DFT results

Formula & System & Functional & Remark & Polarization reversal barrier [meV per formula unit] \\
\hline
wurtzite-structure AlN with 6.25% anion-site occupancy by oxygen and 2.08% charge-compensating metal-site vacancies & (0001) film at -1% biaxial strain, Al47N45O3 cell, lowest unconstrained path found for polarization reversal in 48 formula units & HSE06 on r2SCAN+rVV10 geometries & not checked against measurements & 84.7 \\
polar o-Hf$_{0.5}$Zr$_{0.5}$O$_{2}$ co-doped with cation-site Al (6.25%) and anion-site F (3.12%) & 0 GPa, one Hf$_{15}$Zr$_{15}$Al$_{2}$O$_{62}$F$_{2}$ quasirandom supercell, spatially uniform +P to −P switching, cross-plane oxygen motion through Pbcm & HSE06 on r2SCAN+rVV10 geometries & not checked against measurements & 170.0 \\